When Sn4Se5 in I4/m is calculated with PBEsol, the mean atomic volume is 26.7 Å³/atom. When IrAsTe in Pmn2_1 (under biaxial strain of -2% in the (100) plane) is calculated with optB86b-vdW, the mean atomic volume is 20.4 Å³/atom.